Computed values

We ran SOGGA on Ni2Pt3Co2Fe (P4mm) and found that its DOS within ~0.2 eV of EF is 1.248 states/eV per atom, its spin polarization near the Fermi level is -59.45 % and its largest single-site spin moment (m_max) is 2.761 Bohr magnetons.

When a neutral Pd-on-Y antisite in Y3PdIn2Al3 (P31m) (27-atom cell, from the pure elements) is calculated with DFT-HSE06 (remark: doubtful: it includes the strain energy of another functional's geometry), the ΔEf is 1.93 eV.

We ran DFT-r2SCAN on Pb2AcNaSe2S2 (Imm2) and found that its CBM effective mass is 0.30 m₀.

We ran TASK on ZnRh4Hf5 (P4/mmm) and found that its DOS within ~0.4 eV of EF is 0.636 states/eV per atom.

We ran PET-MAD-S 1.6 (machine-learned potential) on the (11-20) surface of InZr2N (R-3m) (6.5 Å thin film) and found that its E_surf is 1.85 J/m².

When NiMoNb2 (P4/mmm) is calculated with HISS, the theoretical energy gap is 0.00 eV.

We ran r²SCAN+SOC on a neutral vacancy on the vanadium sublattice (14-fold site) in W5V8 (R-3m) (V-rich case, periodic cell with 52 atoms) (remark: doubtful: it includes the strain energy of another functional's geometry) and found that its ΔEf is 2.78 eV.

When the (10-10) surface of AlAuNiZr (P-3m1) (14.7 Å thin film) is calculated with DFT-PBEsol, the E_surf is 2.25 J/m².